Simulation summary

Crystal	Symmetry	Method	Remark	Result
Pna21 CdP2(100) on P63/mmc MoS2(0001)	-	r²SCAN+rVV10 with HSE06 band edges	-	E_v(CdP2) - E_v(MoS2) 0.541 eV; E_c(CdP2) - E_c(MoS2) 1.21 eV
ZrO2 (001) (P42/nmc) on top of NaCl (100) (Fm-3m)	-	r²SCAN+rVV10 with HSE06 band edges	-	E_v(ZrO2) - E_v(NaCl) -1.04 eV; E_c(ZrO2) - E_c(NaCl) -2.03 eV
YP (100) (Fm-3m)/Hf3Si2 (100) (P4/mbm) interface	-	r²SCAN+rVV10	-	separation work 1.84 J m-2; minimum atom–atom distance between film and substrate 2.38 Å; contact potential difference Φ(YP) − Φ(Hf3Si2) 0.608 eV
Pt3Te4 (0001) (R-3m)/ScRh3 (111) (Pm-3m) interface	-	r²SCAN+rVV10	-	separation work 2.15 J m-2; minimum atom–atom distance between film and substrate 2.48 Å; contact potential difference Φ(Pt3Te4) − Φ(ScRh3) 0.511 eV
AlAs/Al0.0625Ga0.9375As on GaAs(001)	-	HSE06 + SOC	-	E_c(Al0.0625Ga0.9375As) - E_c(AlAs) -0.0485 eV; E_v(AlAs) - E_v(Al0.0625Ga0.9375As) -0.550 eV; theoretical energy gap of AlAs 1.97 eV; theoretical energy gap of Al0.0625Ga0.9375As 1.37 eV
CaZrO3 (001) (Pnma) on top of TiCoSb (110) (F-43m)	-	r²SCAN+rVV10 with HSE06 band edges	-	E_v(CaZrO3) - E_v(TiCoSb) -3.57 eV; E_c(CaZrO3) - E_c(TiCoSb) 0.660 eV
SnS2 (0001) (P-3m1) on top of Xe (111) (Fm-3m)	-	r²SCAN+rVV10 with HSE06 band edges	-	E_v(SnS2) - E_v(Xe) 0.646 eV; E_c(SnS2) - E_c(Xe) -4.04 eV
TaAl2	I41/amd	DFT-r2SCAN	-	crystal density 8.16 g/cm^3; energy above the convex hull of competing phases 87 meV atom⁻¹; E_coh 5.32 eV/atom; total density of states (TDOS) at E_F 0.31 per eV per atom
HfO2 (100) (P42/nmc) on top of Zn2SnO4 (100) (Imma) [spinel (110)]	-	r²SCAN+rVV10 with HSE06 band edges	-	E_v(HfO2) - E_v(Zn2SnO4) -0.861 eV; E_c(HfO2) - E_c(Zn2SnO4) 2.63 eV
HoMg (100) (Pm-3m)/NiSi (001) (Pnma) interface	-	r²SCAN+rVV10	-	separation work 3.67 J m-2; minimum atom–atom distance between film and substrate 2.63 Å; contact potential difference Φ(HoMg) − Φ(NiSi) -1.75 eV
NiS (02-21) (R3m)/Ba2ZrS4 (001) (I4/mmm) interface	-	r²SCAN+rVV10	-	minimum atom–atom distance between film and substrate 2.19 Å; interface dipole Δ 1.83 eV
Ti2AlC deposited on AlGaAs2 (001)	-	DFT-r2SCAN	-	areal energy density of the interface 0.327 J m-2
Sn (110) (I41/amd)/Hf2S (0001) (P63/mmc) interface, lattice match 3	-	r²SCAN+rVV10	-	separation work 2.77 J m-2; minimum atom–atom distance between film and substrate 2.86 Å; contact potential difference Φ(Sn) − Φ(Hf2S) 0.0603 eV
Sr4Bi2O	I4mm	HSE06 with spin-orbit coupling where it matters, averaged at 300 K, over all directions	-	average effective mass of holes with the HSE06 hybrid functional 0.26 m₀
GaP (110) (F-43m)/MgNb2O6 (100) (Pbcn) interface	-	r²SCAN+rVV10	-	separation work 0.815 J m-2; minimum atom–atom distance between film and substrate 1.99 Å; interface dipole Δ 1.36 eV
GeAsSe (001) (Pnna)/BaHCl (001) (P4/nmm) interface	-	r²SCAN+rVV10	-	separation work 0.208 J m-2; minimum atom–atom distance between film and substrate 3.42 Å; interface dipole Δ -0.194 eV
β-AlInxGa1−xO3 (x = 0.25)/β-Ga2O3 on a (001) β-Ga2O3 substrate	-	a dielectric-dependent hybrid + SOC	this method failed a lab check: barrier for holes	E_v(β-AlIn0.25Ga0.75O3) - E_v(β-Ga2O3) -0.138 eV
TaGe2 (0001) (P6222)/Cu3Al (001) (Pmmn) interface	-	r²SCAN+rVV10	-	separation work 3.24 J m-2; minimum atom–atom distance between film and substrate 2.39 Å; contact potential difference Φ(TaGe2) − Φ(Cu3Al) -0.306 eV
Tc (0001) (P63/mmc)/Cu (111) (Fm-3m) interface	-	r²SCAN+rVV10	-	separation work 3.85 J m-2; minimum atom–atom distance between film and substrate 2.47 Å; contact potential difference Φ(Tc) − Φ(Cu) -0.315 eV
I41/amd YSi2(001) on Fd-3m Pd13Te3(100)	-	r²SCAN+rVV10	-	separation work 4.04 J m-2; minimum atom–atom distance between film and substrate 2.31 Å; contact potential difference Φ(YSi2) − Φ(Pd13Te3) -0.141 eV
AlN/AlxGa1−xN (x = 0.5) on a (10−10) AlN substrate	-	HSE06 + SOC	-	E_c(Al0.5Ga0.5N) - E_c(AlN) -0.707 eV; theoretical energy gap of AlN 5.64 eV; theoretical energy gap of Al0.5Ga0.5N 4.47 eV
Hf (0001) (P63/mmc)/KLaS2 (10-14) (R-3m) interface, lattice match 4	-	r²SCAN+rVV10	-	minimum atom–atom distance between film and substrate 2.57 Å; interface dipole Δ 2.28 eV
I41/amd Sn(100) on Pm-3m PrMg(110), fit 2	-	r²SCAN+rVV10	-	separation work 1.94 J m-2; minimum atom–atom distance between film and substrate 2.82 Å; contact potential difference Φ(Sn) − Φ(PrMg) 0.636 eV
NaRhO2 (0001) (R-3m)/SnS2 (0001) (P-3m1) interface	-	r²SCAN+rVV10	-	separation work 0.856 J m-2; minimum atom–atom distance between film and substrate 2.85 Å; interface dipole Δ -3.59 eV